r²SCAN predicts that Zr diffusion in bulk fcc Cu (remark: this method missed its lab check) has an energy barrier for migration of the pair formed by Zr on a Cu site and a Cu vacancy of 0.70 eV. PBEsol predicts that Zr diffusion along the coincidence interface of Cu(111) with N-terminated WC-type TaN(0001) (matched at 4:3 surface cells, rotated by 30°, TaN strained by -0.6% and -0.6%) (remark: the same calculation in r2SCAN missed its lab check; an idealized interface; may depend on the cell's width) has a migration energy of the Zr–vacancy pair on Cu sites along [-101] of 1.50 eV and a migration energy of the Zr–vacancy pair on Cu sites along [1-21] of 1.50 eV.